Computed values

With HSE06 hybrid DFT, we obtain for MnP-type NiSi (Pnma) a density of states N(E) averaged over approximately E_F ± 0.2 eV of 0.183 states/eV per atom. With MACE-MPA-0+D3(BJ) (machine-learned potential), we obtain for magnesium zirconium sulfide (MgZrS2) (P63/mmc) (at the lattice parameters of MgZrSe2) a stiffness matrix element C44 of 26.03 GPa, a Voigt-Reuss-Hill Poisson ratio ν_VRH of 0.223, an isotropic aggregate V_P of 4.853 km/s, a transverse acoustic velocity v_T in polycrystalline form of 2.898 km/s and a Debye temperature from elastic constants of 353.0 K. Calculations on indium gallium phosphide (In2Ga3P5) (Imm2) (-0.8% equibiaxial strain in (100)) with HSE06 hybrid DFT yield a cell volume per atom of 22 A^3/atom. With r2SCAN meta-GGA, we obtain for the Li-Cu compound Li8Cu (I4/mmm) (-2% equibiaxial strain in (100)) a crystallographic density D_x of 1.260 g/cm3, a mean nearest-neighbour distance of 2.758 angstrom and a shortest Cu–X distance (X in the first shell) of 2.776 angstrom.